DFT results

## CsTiO6I (space group P312, #149), (11-20) facet, thickness t = 10.4 Å
HISS+SOC results
computed bandgap: 4.8 eV

## RhPt2Al3, (110)-oriented slab, around 8 angstroms thick, outermost aluminum swapped out for ruthenium
HSE06 results
computed bandgap: 0.0 eV

## CoCu5Sn6 (space group R-3, #148), (11-20) facet, thickness t = 10.6 Å
r2SCAN results
computed bandgap: 0.0 eV

## VW8 (space group I4/mmm, #139), (110) facet, thickness t = 6.6 Å
HSEsol results
computed bandgap: 0.0 eV

## Mg4FeRh5 (space group P4/mmm, #123), (101) facet, thickness t = 6.0 Å
r2SCAN results
computed bandgap: 0.0 eV

## Mn2IrRh2PtGa2 (space group P-4m2)
r2SCAN results
computed bandgap: 0.0 eV

## SrAuIn (space group Pnma)
HSE12s results
computed bandgap: 0.0 eV

## Ru2Co (space group P-3m1, #164), (0001) facet, thickness t = 12.6 Å
HISS results
computed bandgap: 0.0 eV

## ordered ZnS0.2Se0.4Te0.4 (space group I-4m2, #119), (100) facet, thickness t = 4.1 Å
HSE06 results
computed bandgap: 2.7 eV

## V3W3Cr2, (010) film, about 8 Å thick ({110} on the underlying tetragonal axes)
HSE12s results
computed bandgap: 0.0 eV

## Sc4Ni2GaGe4 (space group C2/m, #12), (110) facet, thickness t = 3.8 Å
HSE12s results
computed bandgap: 0.0 eV

## RuIr (space group P-6m2, #187)
HSE12s results
computed bandgap: 0.0 eV

## Pt8Ga (space group I4/mmm, #139)
HISS results
computed bandgap: 0.0 eV

## Ca2CdAsSb (space group Cmc21, #36), (100) facet, thickness t = 4.4 Å
TASK results
computed bandgap: 1.3 eV

## Y2PtTe (space group R3m), (11-20) surface, 6.2 Å film
HSE06 results
remark: doubtful: the gap is so narrow that the bands may be crossed or inverted
computed bandgap: 0.1 eV

## HfNi2B2 (space group I4/mmm, #139)
vdW-DF3-opt1 results
computed bandgap: 0.0 eV

## La2AsSe (space group I41/amd, #141), (001) facet, thickness t = 12.1 Å
rev-vdW-DF2 results
computed bandgap: 0.0 eV

## CdPb3SSeTe2 (space group Fmmm)
HSE06 results
computed bandgap: 0.7 eV

## Si4C3Ge (space group Pmc21, #26), (010) facet, thickness t = 11.3 Å
r2SCAN results
computed bandgap: 0.6 eV

## Mg2Zn4Se4STe (space group Cm, #8)
HSE06 results
computed bandgap: 2.0 eV

## Al2SiTe (space group I-42d, #122), (110) facet, thickness t = 10.5 Å
HISS results
computed bandgap: 1.2 eV

## TiNbRh6In4 (space group I4/mmm)
LDA results
computed bandgap: 0.0 eV

## Ga8N2AsP3Sb2 (space group C2)
HSE06 results
computed bandgap: 1.5 eV

## BaAu3Ge (space group I4mm, #107), (100) facet, thickness t = 7.1 Å
HSE06 results
computed bandgap: 0.0 eV